Simulation summary

When the aqueous cleavage of the Ge-O bond of Ge(OGeH3)2(OH)-OGeH3 (a cluster model of GeO2) by HCl (3 further explicit waters, etchant at 1 mol/L, its parts already together, associative path) is calculated with ωB97M-V/SMD//B3LYP-D4 (remark: this method missed its lab check; the change with temperature is unreliable), the Gibbs energy barrier at 80 °C (largest rise from the reactants or any minimum reached first) is 33.2 kJ/mol and the log10 of the Eyring rate per bond in s⁻¹ (80 °C, 1 mol/L of preassociated etchant) is 8.0. When the H-Sc pair (H<sub>i</sub>–Sc<sub>Hf</sub>) in ferroelectric orthorhombic hafnium oxide (charge -1, spin 1/2, about C1 symmetry, nucleus: Hf with 7 O at 2.03 to 2.27 Å, 4.71 Å from the atom with the most spin) is calculated with DD-PBE0 on HSE06 geometries (remark: hardly checked against measurements for such a metal; this charge is never the stable one; the electron may be partly the host's own; the orbital term is left out, and may be large; the isotropic part lacks core polarization), the isotropic ¹⁷⁷Hf hyperfine coupling a is 21.0 MHz and the axial ¹⁷⁷Hf hyperfine coupling b (A∥ = a + 2b) is 0.62 MHz. When an F atom (bonded to Si; one of 2 alike) of intact adsorbed SiF2 on α-SiO<sub>2</sub>(0001) (quartz) with 9.7 geminal Si–OH groups per nm² (areal coverage of 0.70 per square nanometer) is calculated with r2SCAN+rVV10, the bond length F-Si is 1.64 Å and the height above the adsorbate-free surface's top heavy atom is 1.5 Å. We ran r2SCAN-D4/SMD//B3LYP-D4 on the splitting of Si(OH)<sub>3</sub>-OGe(OH)<sub>3</sub> (model cluster for the oxide of SiGe) at its Si–O bond with H<sub>2</sub>F<sub>3</sub>⁻ as the etchant in aqueous medium (microsolvated by 3 extra waters, 1 mol/L etchant, associative route) (remark: this method missed its lab check) and found that its Gibbs energy barrier at 25 °C (largest rise from the reactants or any minimum reached first) is 41.6 kJ/mol and its log10 of the Eyring rate per bond in s⁻¹ (25 °C, 1 mol/L of etchant) is 5.5. We ran r²SCAN on the 8 non-hydroxyl O atoms (those within 4 Å of the defect) at interstitial H (charge -1; as a hydroxyl; nearest metals Zn at 2.5 Å, Zn at 2.7 Å, Zn at 2.8 Å, Zn at 2.8 Å and Ga at 3.0 Å) in amorphous indium gallium zinc oxide with an atomic ratio of In:Ga:Zn = 1:1:4 (remark: not checked against measurements; a learned potential made the glass; metals trap two of the electrons, and in HSE06 such forms are almost never as stable as charge +1; without the cell's charged background, about 0.2 eV higher per unit of positive charge) and found that its mean initial-state O 1s binding-energy shift (relative to the same atoms without the defect) is 0.01 eV. When 4H-SiC (P63mc) doped with vanadium to 1.3×10²¹ cm⁻³ (2.78% of the silicon sites) (periodically repeated neutral dopants, k site coordinated by 4 C, r2SCAN lattice constants of the pristine host, site symmetry m, no SOC) is calculated with r²SCAN (remark: not checked against measurements; another form is close in energy, and other methods may prefer it), the mean energy of the majority-spin V d level in the conduction band (above the valence band edge) is 2.95 eV, the bottom of the majority-spin V d level in the conduction band (above the valence band edge) is 2.41 eV, the top of the majority-spin V d level in the conduction band (above the valence band edge) is 3.72 eV, the filling of the majority-spin V d level in the conduction band is 0.0 % and the share on V of the majority-spin V d level in the conduction band is 48 %. We ran HSE06-D3(BJ)//r2SCAN+rVV10 on the ligand transfer F* + In(CH3)3 → CH3* + InF(CH3)2, which hands CH3 to a top Al atom (originally bonded to 4 F and 2 O) on amorphous AlOF (1.39 nm² cell) (remark: not checked against measurements; one site of one small amorphous model; the starting site has a lower form) and found that its energy of the most strongly bound state found (relative to the separated reactants) is -2.01 eV and its reaction energy (from the most strongly bound state found to the separated products) is 2.92 eV. When H interstitial in amorphous In-Si-O (In:Si = 5:1) (q = -1, O–H group with O–In = 2.09, 2.15 Å and H···O = 2.88 Å to the next O) is calculated with r²SCAN (remark: a learned potential made the glass; this method's wavenumbers just missed their lab check), the harmonic O-H stretch wavenumber is 3237 cm-1, the O-H bond length is 0.985 Å and the Bader charge of H is 0.50 e. When a normal Si–Si bond in the vicinity of the Si(001)-SiO<sub>2</sub> interface (model no. 2) (1.9 Å into the Si from interface 1, total charge 0, reaction: Si-Si + NH3 → Si-NH2 + H-Si) is calculated with RPBE (remark: one path at one site in one model; an end point may not be fully relaxed; more than one step, with one saddle converged; the path dips below its start; not checked against measurements), the forward barrier is 1.94 eV. We ran r2SCAN ΔSCF on r2SCAN+rVV10 geometries on a C atom (bonded to O and Co; one of 4 alike) of intact adsorbed dicobalt hexacarbonyl tert-butylacetylene on Ir(111), with a quarter layer of O in fcc hollows (2×2) (coverage 0.98 per nm²) (remark: not checked against measurements; at best metastable, as a reacted form is lower) and found that its initial-state part of the C 1s shift (relative to C bonded to O and Co in gaseous CCTBA, a mean over 6 such atoms, after adding the adsorbate-free surface's work function) is 1.02 eV. When a shorted capacitor of wurtzite Al0.86B0.14N (0001) between Ir(111) electrodes (8 cation planes thick, ordered alloy with zigzag chains of the rarer cation, fcc Ir strained to fit the film, abrupt single-domain model, planes counted from the interface that the polarization points away from) is calculated with r2SCAN+rVV10 (remark: not checked against measurements), the mean cation Bader charge in cation plane 7 is 2.36 e and the mean cation Bader charge in cation plane 8 is 2.31 e. We ran RPBE//rev-vdW-DF2 on the reaction Hf(HN(CH3)2)(NH2)(Cp)* → Hf(NH2)(Cp)* + HN(CH3)2* on Hf/N-terminated HfN(100) (remark: this method puts whole depositions too far uphill) and found that its reaction energy (each species adsorbed separately) is -0.81 eV. When an O atom (bonded to 1 Ga and 3 Zn at 1.90 to 2.36 Å) in amorphous ternary oxide containing gallium and zinc in a mole ratio of 1 to 5 (defect-free quenched configuration #4) is calculated with LAK on r2SCAN geometries (remark: such values missed their lab check; a learned potential made the glass), the quadrupole coupling C_Q of ¹⁷O is -2.48 MHz. When an O atom (bonded to 3 Ga at 1.85 to 1.95 Å) in amorphous ternary oxide containing indium and gallium in a mole ratio of 1 to 5 (defect-free quenched configuration #3) is calculated with LAK on r2SCAN geometries (remark: such values missed their lab check; a learned potential made the glass), the quadrupole coupling C_Q of ¹⁷O is 6.95 MHz. When V_C close to the interface between nitrided SiO<sub>2</sub> and the polar faces of 4H-SiC (1.3 Å into the 4H-SiC from interface 1, the Si face, (0001), of 4H-SiC against nitrided SiO2, at a site bonded to 4 Si) is calculated with TASK (remark: one site in one model; the defect moves or rebonds away from this site; the same calculation in HSE06 missed its lab check), the effective correlation energy U (charge +1) is 0.12 eV and the effective correlation energy U (charge 0) is 1.11 eV. When Cu on Sn's site in Zn2SnO4 (space group P4122) is calculated with HSE (remark: this charge state isn't settled), the distance from the Cu atom to its nearest neighbour, O (charge -2) is 1.96 Å and the displacement of the Cu atom from the lattice site (charge -2) is 0.04 Å. We ran rev-vdW-DF2 on 5L MoSe<sub>2</sub> with layer sequence AbA–BcB–CaC–BcB–AbA (bottom to top) (atomic planes listed from the bottom, A/B/C for anions and a/b/c for cations) (remark: not checked against measurements; sensitive to the choice of valence shells) and found that its spacing between the facing atomic planes of layers 1 and 2 (from the bottom) is 3.153 Å, its spacing between the facing atomic planes of layers 2 and 3 (from the bottom) is 3.153 Å, its spacing between the facing atomic planes of layers 3 and 4 (from the bottom) is 3.153 Å and its spacing between the facing atomic planes of layers 4 and 5 (from the bottom) is 3.153 Å. When the transition state of the gas-phase reaction MoH2Cp2 + SiH(NH2)3 → MoH3Cp + Si(NH2)3(cyclo[CHCHCHCHCH]) (triplet path; second reactant: a molecular model of a hydride on nitride; surface modeled: silicon nitride) is calculated with ωB97X-D3(BJ) (remark: another of the model's groups binds in the highest saddle, which may lie too low), the magnitude of the imaginary frequency is 213 cm-1, the Mo-Si distance (additional bond between the two reactants) is 3.24 Å, the Mo-Si Mayer bond order (additional bond between the two reactants) is 0.16, the total Hirshfeld charge on the first reactant's atoms is -0.01 e and the net spin population on the first reactant's atoms is 1.92. We ran RPBE//r2SCAN+rVV10 on the reaction YI2* + F* + HI(g) → YI3* + HF(g) at a top Y atom (originally bonded to 3 O and 3 F) on fluorinated Y<sub>2</sub>O<sub>3</sub>(111) surface of the bixbyite phase at a F coverage of 3.1 nm⁻² (surface unit cell of 1.94 nm²) (remark: not checked against measurements; a state may be metastable) and found that its reaction energy of the ligand's uptake is 0.66 eV. When the gas-phase ligand exchange InF3 + Si(CH3)3(N(CH3)2) → In(N(CH3)2)F2 + SiF(CH3)3 is calculated with PW6B95-D3(BJ)//ωB97X-D3(BJ) (remark: not checked against measurements), the reaction enthalpy at 298 K is -70.8 kJ/mol. We ran HSE06 on r2SCAN geometries on a Zn atom (neighbours O at 1.92, 2.00 and 2.05 Å; H at 1.69 Å; nearest metal Zn at 3.03 Å; 1.69 Å from the defect) at an O vacancy holding one H (charge +1; as H on metal; the missing O was bonded to 1 Ga and 3 Zn; nearest metals Zn at 1.8 Å, Zn at 1.8 Å, Zn at 2.2 Å, Ga at 2.7 Å and Zn at 3.3 Å) in amorphous indium gallium zinc oxide with an atomic ratio of In:Ga:Zn = 1:1:2 (remark: such values missed their lab check; a learned potential made the glass; the sign means little, as η is near 1) and found that its quadrupole coupling C_Q of ⁶⁷Zn is -13.3 MHz and its field-gradient asymmetry η is 0.97. When a C atom (bonded to H and 2 C, and to 2 Mo of the surface) of intact adsorbed NiCp2 on clean (110) surface of molybdenum (areal coverage of 0.89 per square nanometer) is calculated with r2SCAN on r2SCAN+rVV10 geometries (remark: partly dissociated, with a bond stretched by over 18%; at best metastable, as a reacted form is lower), the Bader charge of C (ground state) is -0.30 e, the Bader charge of C (with the core hole, counting its charge) is -1.17 e and the adsorbate's gain of Bader electrons with the core hole (which overstates the charge transfer) is 0.84. When near-interfacial H_i defect in an a-Al<sub>2</sub>O<sub>3</sub>/a-Si<sub>3</sub>N<sub>4</sub> stack (depth of 1.1 Å in amorphous Si<sub>3</sub>N<sub>4</sub> from interface 2, 1 O neighbor(s) in charge state +1, 1 Al and 1 Si neighbor(s) in charge state -1) is calculated with HSE (remark: one site in one model), the net spin moment (charge state 0) is 1 μB, the length of the H atom's shortest bond, to Al (charge state 0) is 1.640 Å, the intrinsic atomic orbital (IAO) charge of the H atom (charge state 0) is -0.27 e and the largest Hirshfeld spin of one atom, on N (charge state 0) is 0.50 μB. We ran PBEsol ΔSCF on r2SCAN+rVV10 geometries on a surface O atom (bonded to H and In, and to Al of the adsorbate; 0.3 Å above the adsorbate-free surface's top heavy atom) beside the adsorbed product of the step O-AlEt2* + H2O → O-AlEt(OH)* + C2H6 (earlier: AlEt3 monomer binds at O-H and loses Et as C2H6) on a-InGaZnO<sub>4</sub> (6.9 OH/nm²) (areal coverage of 0.86 per square nanometer) (remark: its lab check passed, but had no case like this; one small patch, and a learned potential made the glass; the surface is metastable, as it has a lower form; the product may have lower forms) and found that its core-level O 1s binding energy (from the vacuum level of the adsorbate-free surface, calibrated to one measured line) is 536.91 eV and its core-level O 1s binding-energy shift (relative to the substrate's own line) is 2.27 eV.